| Crystal | Symmetry | Case | Functional | Thermoelectric power at 300 K and a carrier density of 1e+18 cm⁻³ [uV/K] | Thermoelectric power at 300 K and a carrier density of 1e+19 cm⁻³ [uV/K] | Thermoelectric power at 300 K and a carrier density of 1e+20 cm⁻³ [uV/K] | Thermoelectric power at 300 K and a carrier density of 1e+21 cm⁻³ [uV/K] |
|---|---|---|---|---|---|---|---|
| Cu3RbS2 | C2/m | hole carriers | HSE06 with spin–orbit coupling | 606 | 408 | 214 | 37 |